{"compound": "Cu", "space_group": "#225", "system": "(100) cleavage through a layer of substitutional Ag on Cu sites, 3.92 Ag per nm² or 1 per 4 primitive cells of the plane, neutral cell, cut between atomic planes 1.79 Å apart", "method": "DFT (r2SCAN)", "remark": "not checked against measurements", "change in rigid work of separation per Ag atom relative to the pure crystal [eV]": -0.52, "peak tensile stress in unrelaxed cleavage [GPa]": 21.4, "change in peak cohesive stress (σ_max − σ_max,pure)/σ_max,pure [%]": -8.9}